First-principles data

Calculations on S substituted on the Co site at the CoSi<sub>2</sub> (fluorite) Σ5 (310)[001] symmetric tilt boundary (segregant areal density 1.12 nm^-2) with DFT-PBEsol (remark: not checked against measurements; a lower structure may exist; a lower, rearranged form isn't counted) yield an E<sub>seg</sub> at the most stable site vs. the same site type in bulk CoSi<sub>2</sub> (negative if bound) of -0.31 eV. Calculations on an O atom (bonded to 1 In and 3 Zn; 3.72 Å from the defect) at an O vacancy (charge +2; the missing O was bonded to 4 Zn; nearest metals Zn at 1.9 Å, Zn at 2.0 Å, Zn at 2.1 Å, Zn at 2.9 Å and Zn at 3.3 Å) in a-In-Zn-O (cation ratio In:Zn = 1:5) with HSE06 on r2SCAN geometries (remark: such values missed their lab check; a learned potential made the glass) yield a ¹⁷O C_Q of 1.19 MHz. With rev-vdW-DF2 on r2SCAN+rVV10 geometries, we obtain for the reaction Ta-O + H2S → Ta-SH + H-O of one molecule with one Ta-O bond in a-Ta<sub>2</sub>O<sub>5</sub> (one bond selected for low E<sub>TS</sub>, r = 1.84 Å, CN(attacked Ta) = 6 O, CN(leaving O) = 2 Ta, θ(Ta–O–Ta) = 141°) (remark: not checked against measurements; a learned potential made the glass; other bonds change too; the search is unsure in glasses with a metal) an energy of the molecular precursor state relative to the gas-phase molecule plus the empty glass of 0.11 eV. Calculations on the recoil ejection of Cl from the surface of Mo(110), with half a layer of O in threefold hollows (2×1), then modified (added Cl: 7.2 per nm²) (outermost surface Cl, 3-fold coordinated to Mo, kicked straight out along the normal, lateral cell area 1.12 nm², 0 K) with DFT-r2SCAN (remark: this method missed its lab check on differences between elements' cohesive energies) yield a rigid dissociation energy for loss of neutral Cl (no atoms relaxed) of 3.04 eV. Calculations on scission of the silicon–oxygen bond of Si(OH)<sub>3</sub>-OC<sub>2</sub>H<sub>5</sub>, a cluster model of deposited SiO<sub>2</sub>, by HF in water (plus 3 explicit H2O, etchant conc. 1 M, proceeding associatively on a path other than the lowest found) with DLPNO-CCSD(T)/CBS//B3LYP-D4 plus ωB97M-V/SMD solvation (remark: this method missed its lab check) yield a Gibbs free energy barrier at 25 °C (largest rise from the reactants or any preceding minimum) of 73.8 kJ mol⁻¹. Calculations on a nearest-neighbor Mg<sub>Ti</sub>–v<sub>O</sub> pair in rutile (TiO<sub>2</sub>) (charge +1, spin 1/2, about C1 symmetry, nucleus: Mg with 5 O at 1.95 to 2.02 Å, part of the defect, 2.0 Å from the atom with the most spin) with DFT-HSE06 (remark: this charge is never the stable one; the isotropic part lacks core polarization) yield a smallest-magnitude principal value of the ²⁵Mg hyperfine tensor of 2.87 MHz, a ²⁵Mg principal hyperfine coupling constant of intermediate magnitude of 3.69 MHz and a magnesium-25 hyperfine interaction along the principal axis of strongest coupling of 3.78 MHz. With rev-vdW-DF2, we obtain for loss of one H atom from adsorbed CH<sub>3</sub>CH(CH<sub>2</sub>)NH<sub>2</sub> to the surface, forming CH<sub>2</sub>CH(CH<sub>2</sub>)NH<sub>2</sub>* and H*, on Al-terminated NiAl(100) a C-H separation at the saddle point for the dissociating bond of 1.44 angstrom, an abs(ν<sub>imag</sub>) at the TS, rigid slab of 1327 cm^-1, a Q<sub>ads</sub>^TS (Bader, net) of -1.54 e and a ΔZPE‡ (forward) of -0.20 eV. With DFT-r2SCAN, we obtain for BeTe(100) surface in F-43m (uppermost Be in a slab model cut with steps, 19.8 Å thick, lateral cell dimensions 5.66 by 5.66 Å) (remark: the clean faces are a reconstruction, which may need heat to form; may depend on the slab's thickness) a Bader charge of 1.53 e and a minimum Be-Te distance of 2.205 angstrom.